Simulation summary

## B2 CdAu (No. 221)
r2SCAN results
mass density: 13.65 g/cc
decomposition energy ΔE_d (compound minus competing phases): 5 meV/atom
cohesive energy E_c: 2.46 eV atom⁻¹
electronic density of states at the Fermi level N(E_F): 0.24 per eV per atom
observed: CdAu (trigonal, P31m): density 14.02 g/cm³ (298 K, X-ray density, X-ray diffraction)